When Pb2ZrTiO6 (P4/mmm) is calculated with HSEsol, the calculated smallest valence-to-conduction band gap at the same k-point is 2.801 eV.

When HfZr2TiO8 (I-4) (+2% uniaxial strain along [110]) is calculated with GW (G₀W₀@PBEsol), the calculated smallest valence-to-conduction band gap at the same k-point is 5.344 eV.